Q: What does DD-RSH-CAM give for monoclinic Mg6O5Se in C2/m, No. 12?
A: The calculated minimum direct band gap is 5.281 eV.

Task: estimate the PBEsol result for monoclinic Pt6Mn5Fe in C2/m, No. 12 (remark: not the ground state).
Answer: total magnetic moment per atom 1.89 μ_B/atom

Q: What does PET-MAD-S 1.6+D3(BJ) (machine-learned potential) give for monoclinic C2H6Hg2O6S2 in C2/c, No. 15 (at a pressure of 6 GPa)?
A: The mean atomic volume is 10.3 Å3/atom.

Task: estimate the optB88-vdW result for Pb3GeS3Se in R3m (on the lattice of Pb3SnS3Se).
Answer: calculated minimum direct band gap 0.707 eV

Q: What does BEEF-vdW give for tetragonal Mn2Cu3 in I4/mmm, No. 139 (remark: not the ground state)?
A: The DOS within ~0.2 eV of EF is 0.562 states/eV per atom, the spin polarisation near the Fermi level is -39.73 % and the max. atomic spin moment ms is 3.633 Bohr magnetons.

Task: estimate the MS-B86bl result for orthorhombic Ag2Li2TiS4 in Aem2, No. 39 (remark: doubtful: it includes the strain energy of another functional's geometry).
Answer: E_form -0.87 eV per atom

Task: estimate the r2SCAN result for Sc2ZrTiCo4 in P4/mmm (+3.6% biaxial strain in the (100) plane) (remark: doubtful).
Answer: total magnetic moment per atom 0.28 μ_B/atom

Q: What does MACE-MPA-0+D3(BJ) (machine-learned potential) give for monoclinic ZnAl2ZrN4 in Pm, No. 6?
A: The lowest zone-center optical phonon frequency (negative if imaginary) is 115.4 cm⁻¹.

Q: What does HSE06@PBE give for triclinic RbGaBr6 in P1, No. 1?
A: The calculated bandgap is 3.39 eV.

Task: estimate the PBEsol result for tetragonal MnPt2PdCo2 in P4mm, No. 99.
Answer: DOS within ~0.2 eV of EF 1.211 states/eV per atom, max. atomic spin moment ms 2.856 Bohr magnetons and μ_orb of the most magnetic element 0.007 Bohr magnetons

Task: estimate the r2SCAN result for hexagonal Gd3Ag3Si2Ge in P-62m, No. 189.
Answer: elastic tensor component C13 65.97 GPa, elastic tensor component C33 154.4 GPa, elastic tensor component C44 66.80 GPa, max. atomic spin moment ms 7.053 Bohr magnetons, Poisson's ratio νH in the Hill approximation 0.251 and longitudinal wave velocity of the polycrystalline aggregate 4.405 km s⁻¹

Q: What does rVV10 give for monoclinic C2H10N2OS3W in P21/c, No. 14 (remark: doubtful)?
A: The reciprocal of the direction-averaged inverse hole effective mass is 2.985 m₀.